First-principles data

Formula  Symmetry  Method  Modulus of rigidity (G) [GPa]  E [GPa]
Nd3Rh2Ge2  Pbcm  r2SCAN  33  88